Computed values

- a free-standing (001) film of 6 cation layers cut from antipolar orthorhombic (Pbca) HfO2, indexed on a 10.0 × 5.2 × 5.0 Å cell, with 2 × (O replaced by 2 F) on each face per 52 Å² cell: r²SCAN+rVV10 (remark: not checked against measurements; the k-mesh can miss a band edge) ionization energy averaged over both surfaces 9.02 eV, mean electron affinity of the two faces 4.17 eV, theoretical band gap E_g (counting any surface states) 4.85 eV
- free-standing (001) slab of polar orthorhombic (Pca21) ZrO₂ with 12 cation layers, polar axis c, with 2 H2O taken up on each face and 1 × (H⁺ taken off on the positive face and H⁺ added on the negative face) per 27 Å² cell: one-shot HSE06 on r²SCAN+rVV10 orbitals and geometries (remark: this method missed its lab check; sensitive to the arrangement of H; the k-mesh can miss a band edge) ionisation energy from the bulk band edge (polarisation's positive face) 6.98 eV, E_vac − E_VBM(bulk) at the negative polar surface 6.04 eV
- isolated slab with 6 metal-atom layers built from bulk P21/c Hf₀.₅Zr₀.₅O₂ in the (010) orientation, Hf and Zr in alternate planes, with 2 HCl taken up on each face per 27 Å² cell: HSE06 on r²SCAN+rVV10 geometries (remark: this method missed its lab check; sensitive to the arrangement of H; the k-mesh can miss a band edge) IP (bulk VBM, average of both sides) 9.22 eV